Computed values

Zr$_4$AuGa [No. 124], neutral native Au interstitial ($\mathrm{Au_{i}}$), 24-atom cell, from the pure elements by r2SCAN+D3(BJ)-ATM (remark: doubtful: it includes the strain energy of another functional's geometry) -> formation enthalpy 1.80 eV
PtSeTe [No. 164], neutral vacancy on the Pt sublattice (VPt) (next to 3 Se and 3 Te), 36-atom cell, from the pure elements by r2SCAN+SOC (remark: doubtful: it includes the strain energy of another functional's geometry) -> formation enthalpy 1.96 eV